Calculated properties

low-cristobalite SiO2(101) carrying 4.9 single (Q³) SiOH groups per 100 Å², reaction O-SnMe3* + NH3 → O-SnMe2(NH2)* + CH4 (co-reactant's ligand exchange; following O-H* + SnMe4 → O-SnMe3* + CH4; the grafted Sn is bonded to one O of the surface), 1.63 nm² cell by rev-vdW-DF2//r2SCAN+rVV10 (remark: not checked against measurements) => adsorption energy before reaction (negative if bound) -0.65 eV, reaction energy (from the separated reactants to the separated products) -0.57 eV, reaction energy (from the separated reactants to the adsorbed products, before desorption) -0.69 eV, desorption energy of the gaseous product 0.12 eV